First-principles data

Q: What does DFT (LDA) give for a two-dimensional structure of ordered GaTe$_{0.5}$Se$_{0.5}$ in Cm, No. 8 (1 ML) (remark: doubtful)?
A: The electron affinity is 3.72 eV.